formula  case  method  Ni-P distance in the transition state (breaking bond) [Å]  magnitude of the transition state's imaginary frequency (rigid slab) [cm-1]  net Bader charge on the adsorbate in the transition state [e]  zero-point correction to the forward barrier [eV]
Ni(PF3)4* → Ni(PF3)3* + PF3* on the Al/Ni-terminated NiAl(110) surface with 12.2 preadsorbed Al atoms/nm²  simulation cell of 1.64 nm² in the surface plane  rev-vdW-DF2  2.55  85  -0.37  -0.06